## CHC(C)O adsorbed on the Cu(111) surface
rev-vdW-DF2 results
d_min(C–Cu), adsorbate C to surface Cu: 1.90 Å
length of the longest C-C bond within the adsorbed species: 1.50 Å
internal C-H bond length of the adsorbate: 1.11 Å
internal C-O bond length of the adsorbate: 1.22 Å